Crystal	Symmetry	Method	ΔE_f [eV atom⁻¹]
Pt₅Co	C2/m, #12	r2SCAN meta-GGA	-0.07
CsMn2GeCl8	P-3	r2SCAN+U+rVV10	-1.43
HgKF	P4/nmm, #129	r2SCAN+rVV10	-1.87
Ga₂MnHf₂	C2/m, #12	r2SCAN meta-GGA	-0.46